Calculated properties

We ran SevenNet-0 (machine-learned potential) on Zr3GaO (Cmcm) and found that its average volume per atom is 17.1 Å³ per atom.
When W substituting for Zr in Hf3Zr2CN4 (C2/m) (1 in 6) is calculated with SCAN+rVV10, the DOS within ~0.4 eV of E_F is 0.300 states/eV per atom.
We ran SG4 on a bismuth-for-lead substitution (site 3 of 6) in SnPb₆Se₄Te₃ (#8) (on 1 of 18 sublattice sites) and found that its calculated gap between the highest occupied and lowest unoccupied levels is 0.000 eV.
When TcAg₂Br₆ (#148) is calculated with optB88-vdW, the average volume per atom is 26.7 Å³ per atom.
We ran r2SCAN on a bismuth-for-tellurium substitution (next to 4 Pb and 2 Sn) in SnPbSeTe (#25) (on 1 of 8 sublattice sites) and found that its unit cell dimension a is 4.413 Å, its cell length b is 6.261 Å, its unit-cell edge length c is 9.103 Å, its average of the 6 shortest interatomic distances from the doping site is 3.189 Å and its per-atom volume change ΔV/V_0 is 0.148 %.
We ran HSE06 on the (001) surface of VK₂Br₆ (#12) (5.9 Å thick) and found that its ionisation energy is 7.01 eV.
When an atomically thin sheet of CuTeSeCl (#14) (N = 3 layers) is calculated with r2SCAN+D3(BJ), the electron affinity (EA) is 4.42 eV.
We ran r2SCAN on La₃P₂ (#166) and found that its unit cell dimension a is 4.219 Å and its unit-cell edge length c is 31.76 Å.